| Compound | Case | Method | Remark | Result |
|---|---|---|---|---|
| bare β-Si3N4(0001) | surface Si atom (bonded to 3 N, and to N of the adsorbate; 0.2 Å below the adsorbate-free surface's top heavy atom; Si-N 1.73 to 1.76 Å, Si-adsorbate N 1.74 Å) beside intact adsorbed SiH2(NHtBu)2, coverage 0.67 per nm² | r2SCAN on r2SCAN+rVV10 geometries | the surface is metastable, as it has a lower form; partly dissociated, with a bond stretched by over 18%; at best metastable, as a reacted form is lower | ground-state q_Bader(Si) 3.07 e; net Bader charge of the core-ionized silicon atom, core-hole charge included 3.00 e |
| α-cristobalite SiO2(101) with 4.9 single silanols per nm² | Si atom (in C5H14OSbSeSi; bonded to 3 C and Se) of the adsorbed product of the step O-Sb(OEt)2* + Se(SiMe3)2 → O-Sb(OEt)(Se(SiMe3))* + SiMe3(OEt) (earlier: Sb(OEt)3 binds at O-H and loses OEt as EtOH), coverage 0.61 per nm² | r2SCAN on r2SCAN+rVV10 geometries | the product may have lower forms | ground-state q_Bader(Si) 2.67 e |